## IrF3 [R-3c]
r2SCAN shifted to the HSE06 gap results
refractive index perpendicular to the c axis at 589 nm: 2.08
real part of the refractive index for E ∥ c at 589 nm: 2.14

## Fr2ZnF4 [I4/mmm]
r2SCAN meta-GGA results
electron DOS mass mde: 0.38 m0
effective conduction band density of states (300 K): 5.8e+18 cm^-3
energy distance from the lowest conduction band to the next: 1.84 eV
hole effective mass mp*: 4.4 m0
effective hole mass for density of states calculations: 15 m0
valence band effective density of states Nv at 300 K: 1.4e+21 cm^-3

## Ba6Sc2W3O18 [R-3m]
r2SCAN meta-GGA results
CBM effective mass: 2.00 m0

## Sc3TiNi4 [P4/mmm]
r2SCAN meta-GGA results
avg. Im ε_inter for λ from 800 to 2500 nm: 26